formula, symmetry, case, functional, remark, result, observed
(100)-oriented Be2Sc2Al4O11 surface, "C2/c, monoclinic", -, r²SCAN, -, ionisation energy 6.6 eV, -
Mg3Hf5O13, "R-3, rhombohedral", -, HSE, -, computed minimum direct band gap 5.38 eV, -
lithium gallium nitride (Li3GaN2), "Ia-3, cubic", -, r²SCAN, -, mass density 3.59 g cm⁻³; energy relative to the most stable decomposition products -151 meV per atom; atomisation energy per atom 3.51 eV atom⁻¹, "density 3.35 g/cm³ (cubic, experimental, not X-ray density)"
Ba2SrCu2Sc2O5Se2, "Cmmm, orthorhombic", -, r²SCAN, -, computed VBM–CBM gap 2.0 eV, -
Tl2Se, P63/mmc, -, r2SCAN+rVV10, -, shear elastic modulus 7 GPa; Young's modulus 19 GPa, -
W16Mo15Ru, Immm, -, r²SCAN, -, net magnetization 0.0 μB per atom, -
Fe2Ga2S5, "P-3m1, trigonal", -, r2SCAN+rVV10, -, max. atomic moment 3.35 μB; magnetization 0.00 T, -
Sr4SiP4, "P-43n, cubic", -, r2SCAN+rVV10, -, bulk modulus B0 54 GPa, -
Be2AlSbTe2, Cmc21, -, r2SCAN+rVV10, -, V/N 25 Å^3/atom, -
Cs2Zn3Te2S2, "Ima2, orthorhombic", P dopant on a S site, "r2SCAN, against HSE06's band edges", -, position of the defect's donor level below E_CBM 2.14 eV; dopant acceptor level above the VBM 0.91 eV; energy separation between the deepest defect level and the nearest band edge 0.91 eV, -
Ba3Fe2Ta6O21, C2/c, -, r2SCAN+U, -, formation energy -3.1 eV atom⁻¹, -
ScZrAgGa, "F-43m, cubic", -, r²SCAN, -, formation energy -0.4 eV atom⁻¹, -
PtP4F12, "I-43m, cubic", -, r2SCAN+rVV10, -, formation energy -2.5 eV atom⁻¹, -
molybdenum dioxide (MoO2), "Pnma, orthorhombic", -, r²SCAN, -, formation energy -2.1 eV atom⁻¹, MoO2 (P21/c): formation enthalpy -588.9 kJ/mol (298 K)
Pd2RhTe3, "Pnma, orthorhombic", -, r²SCAN, -, formation energy -0.4 eV atom⁻¹, -
Hf7WO16, P1, (100) surface, r²SCAN, may be polar, γ_surf 1.5 J/m^2, -
selenium trioxide (SeO3), "R-3, rhombohedral", -, G0W0 from r2SCAN (with r2SCAN's spin-orbit coupling added), -, computed G0W0+SOC direct band gap 5.30 eV; computed G₀W₀+SOC gap difference Eg(direct) − Eg(fundamental) 0.28 eV, -
LaMgAlSiN4, "I-4, tetragonal", -, r²SCAN, -, shear elastic modulus 76 GPa; Young's modulus 196 GPa, -
K4Ce3O7(O2), "Cm, monoclinic", -, HSE, -, computed minimum direct band gap 3.32 eV; computed Eg^SOC 3.18 eV, -
(210)-oriented Pt2Be2Zn surface, "P4/mbm, tetragonal", -, r²SCAN, -, "Ead (intact CH4, r2SCAN) -0.09 eV", -
ordered Mg0.6Hg0.4BeF4, "I4_1/a, tetragonal", "gap: HSE06, wavelength: 589, thickness: 500", r2SCAN with independent particles and HSE06's gap, -, polarization anisotropy of the absorption onset 0.01 eV; absorption coefficient at 589 nm 0.00 per μm; theoretical maximum solar cell efficiency for a film 500 nm thick 0.0 %; high-frequency dielectric constant ε∞ in the independent-particle approximation 2.25; Abbe value 81.9, -
Rb3Ba10Cu2Nb15O50, Pm, -, r²SCAN, -, shear elastic modulus 46 GPa; Young's modulus 117 GPa, -
LiCl·H2O, "Pmma, orthorhombic", -, r2SCAN+rVV10, -, shear elastic modulus 16 GPa; Young's modulus 41 GPa, -
(01-12)-oriented TiNbMoN3 surface, "R3, rhombohedral", -, r²SCAN, -, γ_surf 3.0 J/m^2, -
Lu2SeS2, "C2/c, monoclinic", Cl dopant on a S site, a hydrogen-like model (on r2SCAN+rVV10's band mass), a hydrogen-like estimate, HSE06 chlorine donor ionization energy 0.06 eV; deepest defect transition level measured from the nearer of the VBM and CBM (HSE06) 0.06 eV, -
Ba2AuO3, "Immm, orthorhombic", -, r2SCAN+rVV10, -, V/N 18 Å^3/atom, -
RhTi3V4S14, "P3, trigonal", -, HSE, -, computed VBM–CBM gap 0.5 eV, -
lithium beryllium silicate (Li2BeSiO4), "I-42m, tetragonal", (001) facet, r2SCAN+rVV10, -, γ_surf 1.6 J/m^2, -
Cs2MgSi4Te8, I-42m, -, r²SCAN, -, V/N 43 Å^3/atom, -
PtCd, "Pmma, orthorhombic", -, r²SCAN, -, formation energy -0.4 eV atom⁻¹, -
strontium peroxide (SrO2), "I4/mmm, tetragonal", -, r2SCAN+rVV10, -, net magnetization 0.0 μB per atom, -
Ti9Sn4C6, P-3m1, (0001) surface, r²SCAN, -, E_vac − EF 5.0 eV, -